Crystal & Case & Functional & Remark & Initial-state O 1s binding energy relative to the average for oxygen in the defect-free film [eV] & ΔE_B(O 1s, initial state) with respect to the same site in the defect-free cell [eV] \\
\hline
amorphous InGaZnO₄ generated with a cooling rate of 270 K/ps & O atom (of a hydroxyl; neighbours Ga at 2.05 Å (which has 5 O), Ga at 2.10 Å (5 O), Zn at 2.18 Å (4 O); H at 0.966 Å; 0.97 Å from the defect) at interstitial H (charge -1; as a hydroxyl; nearest metals Ga at 2.5 Å, Ga at 2.6 Å, Zn at 2.6 Å, Ga at 2.8 Å and Zn at 2.9 Å) & DFT (r2SCAN) & not checked against measurements; a learned potential made the glass; it may ionize in a larger cell; metals trap two of the electrons, and in HSE06 such forms are almost never as stable as charge +1; without the cell's charged background, about 0.2 eV higher per unit of positive charge; with the core hole its sign may differ & 1.04 & 1.47 \\